First-principles data

crystal; symmetry; method; theoretical density [g/cc]; energy relative to competing phases [meV/atom]
FeNiCs2O4; P-1, #2; r2SCAN+U; 5.03; 37